Within hybrid DFT (HSE06), a defect pair of an Al-on-Hf substitution and an Al-on-Hf substitution in baddeleyite-type hafnium(IV) oxide (total magnetization (μB): 1 for q = +1, 0 for q = 0) (remark: the same atoms are lower as another defect; the host also self-traps holes; such energies were too low in their lab check) is found to have a Franck-Condon photoionization energy for hole release from charge +1 of 2.40 eV.
Within HISS, a Cd-on-In substitution in bixbyite diindium trioxide in Ia-3, #206 (In site in a shell of 6 O, mean radius 2.19 Å, charge states +1 and 0 with net moments of 2 μB and 1 μB respectively) (remark: the same atoms are lower as another defect; the host also self-traps holes; such values missed their lab check) is found to have a Franck-Condon photoionization energy for hole release from charge +1 of 2.08 eV.
A vanadium-on-Si substitution in 3C-carborundum in F-43m, #216 (total magnetization (μB): 1 for q = 0, 2 for q = -1) was studied in DFT (r2SCAN) (remark: one charge would lose its carrier to a band; such energies were too low in their lab check), where its vertical absorption energy for exciting an electron from the defect at charge -1 to the conduction band equals 0.19 eV and its vertical photoluminescence energy for hole capture at charge -1 equals 1.53 eV.
Within HISS, H at an interstitial site in rutile (titanium(IV) oxide) (total magnetization (μB): 0 for q = +1, 1 for q = 0) (remark: depends on the cell's size; such values missed their lab check) is found to have a vertical absorption energy for exciting an electron from the defect at charge 0 to the conduction band of 1.93 eV.
Within HISS, a S-on-O substitution in ordered Hf0.5Zr0.5O2 in Pc, #7 (O site, CN = 2 Hf + 2 Zr, ⟨d⟩ = 2.19 Å, M = 1 μB (q = +5) and 0 μB (q = +4), metastable geometry for q = +4) (remark: it has rearranged away from the named sites; one charge is never the lowest (negative U); an unsure charge correction; a lower structure may be missing; the host also self-traps holes; such values missed their lab check) is found to have a Franck-Condon photoionization energy for hole release from charge +5 of 3.96 eV.
A Ti-on-La substitution in hexagonal lanthanum sesquioxide (total magnetization (μB): 1 for q = +2, 0 for q = +1) was studied in DFT (r2SCAN) (remark: one charge would lose its carrier to a band; the host also self-traps holes; such energies were too low in their lab check), where its Franck-Condon photoionization energy for hole release from charge +2 equals 0.80 eV.
Within DD-r2SCAN, a defect pair of a Zr-on-Ga substitution and a Ga vacancy in beta-gallium sesquioxide (Ga sites with 4 O ligands, mean bond length 1.84 Å, and 4 O ligands, mean bond length 1.84 Å, net spin moment 1 μB when the charge is +1 and 2 μB when it is 0, metastable geometry at charge +1) (remark: it has rearranged away from the named sites; one charge is never the lowest (negative U); may be a broken-symmetry spin state; the host also self-traps holes; its two charges lie on unlike sites; such values missed their lab check) is found to have a Franck-Condon photoionization energy for hole release from charge +1 of 2.58 eV.
A defect pair of N at an interstitial site and O at an interstitial site in diamond cubic elemental silicon (total magnetization (μB): 1 for q = 0, 0 for q = -1) was studied in HISS (remark: one charge is never the lowest (negative U); such values missed their lab check), where its vertical absorption energy for exciting an electron from the defect at charge -1 to the conduction band equals 0.35 eV and its vertical photoluminescence energy for hole capture at charge -1 equals 1.07 eV.
Ni at an interstitial site in α-aluminum(III) oxide (total magnetization (μB): 0 for q = 0, 1 for q = -1) was studied in DD-r2SCAN (remark: one charge is never the lowest (negative U); such values missed their lab check), where its vertical absorption energy for exciting an electron from the defect at charge -1 to the conduction band equals 2.87 eV and its vertical photoluminescence energy for hole capture at charge -1 equals 7.27 eV.
A defect pair of Si on the N site and H at an interstitial site in β-trisilicon tetranitride in P63/m, #176 (N site in a shell of 3 Si, mean radius 1.74 Å, charge states 0 and -1 with net moments of 0 μB and 1 μB respectively) was studied in DFT (r2SCAN) (remark: one charge is never the lowest (negative U); such energies were too low in their lab check), where its vertical absorption energy for exciting an electron from the defect at charge -1 to the conduction band equals 2.47 eV and its vertical photoluminescence energy for hole capture at charge -1 equals 2.51 eV.
Ni on Y's site in cubic Y2O3 in Ia-3 (on the Y site with 6 O neighbours at a mean 2.28 Å, net spin 1 μB at charge +2 and 0 μB at charge +1, in a metastable form at charge +2) was studied in hybrid DFT (HSE06) (remark: the same atoms are lower as another defect; the host also self-traps holes; such energies were too low in their lab check), where its Franck-Condon photoionization energy for hole release from charge +2 equals 1.64 eV.
Within DFT (r2SCAN), N on the B site in c-boron nitride (total magnetization (μB): 1 for q = -1, 0 for q = -2, metastable minimum for q = -1) (remark: such energies were too low in their lab check) is found to have a vertical absorption energy for exciting an electron from the defect at charge -2 to the conduction band of 1.44 eV and a vertical photoluminescence energy for hole capture at charge -2 of 3.55 eV.
Within HISS, a defect pair of a B-on-Si substitution and a P-on-Si substitution in low quartz (silicon(IV) oxide) (total magnetization (μB): 1 for q = -1, 0 for q = -2, metastable minimum for q = -1) (remark: one charge is never the lowest (negative U); the pair isn't bound at some charges; such values missed their lab check) is found to have a vertical absorption energy for exciting an electron from the defect at charge -2 to the conduction band of 5.52 eV and a vertical photoluminescence energy for hole capture at charge -2 of 3.45 eV.
A Bi-on-Si substitution in orthorhombic disilicon dinitride oxide in Cmc21, #36 (total magnetization (μB): 0 for q = -1, 1 for q = -2) was studied in hybrid DFT (HSE06) (remark: it has rearranged away from the named sites; one charge is never the lowest (negative U); such energies were too low in their lab check), where its vertical absorption energy for exciting an electron from the defect at charge -2 to the conduction band equals 1.85 eV and its vertical photoluminescence energy for hole capture at charge -2 equals 4.74 eV.